Hf₀.₅Zr₀.₅O₂:Ni (Pca2₁, 6.25% cation-site substitution, 3.12% of O sites vacant for charge balance), σ = 0, Hf₁₅Zr₁₅Ni₂O₆₂ SQS (one configuration), homogeneous P reversal through Pbcm, O anions traversing the metal planes
functional: GGA-PBEsol
remark: the same calculation in r2SCAN+rVV10 missed its lab check; real films switch at far lower fields
Ec,int from the path's maximum slope, forward direction: 26.3 MV/cm
intrinsic coercive field for backward switching, from the steepest slope of the energy path: 16.9 MV/cm